Computed values

bcc La
functional: r²SCAN+rVV10
heat of formation: 0.11 eV/atom

Mg(0001)/Fe₂O₃(0001) junction
functional: r²SCAN+rVV10
remark: this method failed a lab check: work of separation
work of separation: 2.82 J m⁻²

KPrS₂(10-11) on a CuInS₂(110) substrate
functional: r²SCAN+rVV10 with HSE06 band edges
remark: 4f levels left out
barrier height for holes going from KPrS₂ to CuInS₂: -0.793 eV
barrier height for electrons going from CuInS₂ to KPrS₂: 1.09 eV

MnAl(001)/HoTe(100) junction
functional: r²SCAN+rVV10
work of separation: 1.59 J m⁻²
closest atomic contact across the interface: 2.64 Å

CaO(100) on an AlF₃(11-20) substrate, lattice match 2
functional: r²SCAN+rVV10 with HSE06 band edges
barrier height for holes going from CaO to AlF₃: 4.39 eV
barrier height for electrons going from AlF₃ to CaO: -1.04 eV

LaS(100)/Nb₄AlC₃(0001) junction
functional: r²SCAN+rVV10
work of separation: 1.89 J m⁻²
closest atomic contact across the interface: 2.70 Å
work function of LaS minus that of Nb₄AlC₃: -2.58 eV

PtS2 on MoTe2
functional: r²SCAN+rVV10 with HSE06 band edges
barrier height for electrons going from MoTe₂ to PtS₂: -0.412 eV

I-42d MgGeP2(100) on Fd-3m Si(110), fit 2
functional: r²SCAN+rVV10
work of separation: 1.72 J m⁻²
closest atomic contact across the interface: 2.20 Å
interface dipole barrier: -0.467 eV

TiRu(110)/CaTiO₃(100)
functional: r²SCAN+rVV10 with HSE06 band edges
remark: this method failed a lab check: a barrier's change between two metals on one substrate
Ec − EF at the interface: 0.199 eV
EF − Ev at the interface: 3.73 eV

SrHg(110)/ZrGeTe₄(010) junction
functional: r²SCAN+rVV10
remark: this method failed a lab check: work of separation
work of separation: 1.28 J m⁻²

PdTe(0001)/Ag₂BaSnSe₄(010) junction
functional: r²SCAN+rVV10
remark: this method failed a lab check: work of separation
work of separation: 1.21 J m⁻²

Imma BaAg2(011) on P42/mnm MnF2(101)
functional: r²SCAN+rVV10
remark: this method failed a lab check: work of separation
work of separation: 0.697 J m⁻²

SiO₂(101) [P4₁2₁2] on a hexagonal MoS₂(0001) substrate
functional: r²SCAN+rVV10 with HSE06 band edges
barrier height for holes going from SiO₂ to MoS₂: -3.77 eV
barrier height for electrons going from MoS₂ to SiO₂: 2.34 eV

Pbca HfO2(010) on C2221 Y3TaO7(010)
functional: r²SCAN+rVV10 with HSE06 band edges
barrier height for holes going from HfO₂ to Y₃TaO₇: -2.01 eV
barrier height for electrons going from Y₃TaO₇ to HfO₂: -1.07 eV

R-3m Bi2GeTe4(0001) on I-42d CuAlTe2(110)
functional: r²SCAN+rVV10
work of separation: 0.158 J m⁻²
closest atomic contact across the interface: 3.07 Å
interface dipole barrier: -0.372 eV

AuZn(111)/BaMg₂As₂(0001) junction
functional: r²SCAN+rVV10
remark: this method failed a lab check: work of separation
work of separation: 1.79 J m⁻²